1. AuAgIn (P4/nmm): BEEF-vdW electronic DOS in a window of about ±0.2 eV centered on the Fermi energy 0.335 states/eV per atom
2. Ag8In3(100) surface (C2/m), film 13.5 angstroms in thickness: DFT (LDA) electronic DOS in a window of about ±0.2 eV centered on the Fermi energy 0.329 states/eV per atom
3. Ti4MoCo3(110) surface (P4/mmm), film 4.3 angstroms in thickness: vdW-DF-C09 (remark: doubtful) electronic DOS in a window of about ±0.2 eV centered on the Fermi energy 1.041 states/eV per atom
4. LaPtPdIn (R3m): DFT (r2SCAN) electronic DOS in a window of about ±0.2 eV centered on the Fermi energy 0.504 states/eV per atom, mean carrier speed at the Fermi energy 5.829 10⁵ m/s
5. Pt4Si(100) surface (P4/nmm), film 5.9 angstroms in thickness: BLYP (remark: doubtful) electronic DOS in a window of about ±0.2 eV centered on the Fermi energy 0.929 states/eV per atom
6. Cu2Sn3, (0001) film, approx. thickness 13 Å, Sb instead of the outermost Sn: DFT (LDA) electronic DOS in a window of about ±0.2 eV centered on the Fermi energy 0.433 states/eV per atom
7. CoPt(001) surface (I41/amd), film 9.4 angstroms in thickness: hybrid DFT (HSE06) (remark: doubtful: the cells may be in different spin or electronic states, so their differences needn't come from the stated change) electronic DOS in a window of about ±0.2 eV centered on the Fermi energy 0.372 states/eV per atom, degree of spin polarisation around E_F -56.11 %, max. atomic spin moment m_s 2.437 Bohr magnetons
8. Zr2TiN(10-10) surface (P63/mmc), film 11.0 angstroms in thickness: r²SCAN+D3(BJ) electronic DOS in a window of about ±0.2 eV centered on the Fermi energy 1.122 states/eV per atom